First-principles data

ZrLi(100) surface [P4/nmm], film 4.5 angstroms in thickness by DFT-PBEsol → density of states N(E) averaged over approximately E_F ± 0.2 eV 1.084 states/eV per atom
Ti₃CN₂ [P3̄m1], neutral v_{N}, 24-atom supercell, referenced to the pure elements by r2SCAN+D3(BJ) → formation energy E_f 3.26 eV
WMoGe2Si2 [Cm], neutral Ge-on-Si antisite (next to 5 Ge, 2 Mo and 3 W), 36-atom cell, from the pure elements by DFT-PBE → formation energy E_f 0.56 eV
titanium trichloride, 2D slab by SCAN → maximum atom-resolved spin moment 0.880 μB
NiAs-type zirconium monotelluride(112̄0) surface, film 5.5 angstroms in thickness by DFT-PBEsol → theoretical bandgap energy 0.00 eV
gallium antimonide(100) surface [I4̄m2], film 10.9 angstroms in thickness by DFT-PBE → density of states N(E) averaged over approximately E_F ± 0.2 eV 0.463 states/eV per atom
ScAg₂(001) surface [I4/mmm], film 9.0 angstroms in thickness by DFT-PBEsol (remark: doubtful: it includes the strain energy of another functional's geometry) → surface energy γ 1.61 J m-2
Bi₂ScSbSe₂Te₄, 2D slab by DFT-PBE (remark: doubtful) → ionization energy 5.44 eV
hexagonal lanthanum chloride, neutral v_{Cl}, 24-atom simulation cell, La-rich chemical potentials by DFT-PBE → formation energy E_f 0.43 eV
ordered SnSe₀.₅S₁.₅, 2D slab by DFT-PBE → average in-plane Young's modulus Y_2D 62.42 N/m
alpha-ZrSi [Pnma], (010) surface, 7.5 Å film by DFT-PBEsol → work function Φ 3.60 eV
PdNi(112̄0) surface [R3̄m], film 5.3 angstroms in thickness by EAM (force field) → surface energy γ 1.77 J m-2